Calculated properties

| compound | space group | system | functional | remark | N(E) within ~0.2 eV of E_F [states/eV per atom] |
|---|---|---|---|---|---|
| hexagonal MoP | - | (11-20)-oriented surface, 8.1 Å thick | optB86b-vdW | - | 0.918 |
| La2Ni2In | P4/mbm | (100) surface, 11.3 Å film | DFT (r2SCAN) | - | 0.770 |
| LaYC2I2 | #8 | nanosheet, 1 ML | PBE+D3(BJ) | - | 0.295 |
| TiSi | Cmmm | (010) surface, 6.3 Å film | DFT (r2SCAN) | - | 0.660 |
| Cr | - | (111) surface slab, ~7 Å thick, outermost Cr replaced by V | DFT (r2SCAN) | - | 0.988 |
| Ag | C2/m | (100) surface, 10.3 Å film | PBE+D3(BJ) | - | 0.275 |
| NiCuAl2 | Cm | (010) surface, 7.3 Å film | DFT (r2SCAN) | doubtful | 0.393 |
| NbSnS2Se2 | #6 | nanosheet, 3 monolayers | DFT (PBEsol) | - | 0.405 |